According to HSE06-D3(BJ) on r2SCAN+rVV10 geometries, one CH$_4$ molecule on a suspended h-BN monolayer with an H-passivated 13-atom hole (three rings sharing one B), one H on each of its 9 rim atoms (permeation TS) has a theoretical gap between the filled and empty levels at Γ (in a periodic sheet of 92 atoms) of 5.70 eV.